DFT results

Crystal, Symmetry, Case, Functional, Remark, Result
Sc₂CoO₄, P4₁22, -, r2SCAN+U, the magnetic order is undecided, total magnetic moment per atom 0.43 μB per atom
Zn₂FeRuP₄O₁₄, P-1, (110) surface plane, "the study of a molecule's splitting in DFT (r2SCAN, on a path from the gas that only a learned potential relaxed)", on (110), dissociative adsorption barrier of gas-phase H₂ (r2SCAN) 0 eV
KLa4Pd15, P4/mmm, -, r2SCAN, -, bulk modulus K 104 GPa
Zn₁₄Cd₇Mg₁₄GeSe₃₄, Cm, -, HSEsol, -, cell volume per atom 24.7 Å³ per atom